compound & system & functional & remark & result \\
\hline
Ru(C$_{6}$H$_{6}$)(chd)* to Ru(cyclo[CCHCHCHCHCH])(chd)* + H* conversion on the (0001) surface of ruthenium precovered with 7.5 CO per nm² & 1.59 nm² cell, chd: 1,3-cyclohexadiene & harmonic transition-state theory on RPBE//rev-vdW-DF2 & an adsorbate's ring lies on the surface, and has nearly left its metal & log10 of the reverse rate coefficient in s⁻¹ per surface site at 300 °C, for unit coverages of the reacting species 6.0 \\
(101) face of α-cristobalite (SiO$_{2}$) bearing 4.9 single silanols (≡Si–OH) per square nanometre & reaction O-W(NtBu)2(NMe2)* + H2O → O-W(NtBu)(NHtBu)(NMe2)(OH)* (addition across a double bond; following O-H* + W(NtBu)2(NMe2)2 → O-W(NtBu)2(NMe2)* + HNMe2; the grafted W is bonded to one O of the surface), 1.63 nm² cell & HSE06-D3(BJ)//r2SCAN+rVV10 & not checked against measurements & E$_{a}$ (from the adsorbed state) 0.65 eV; transition-state energy relative to the separated reactants -0.09 eV; activation barrier for the reverse reaction 0.54 eV \\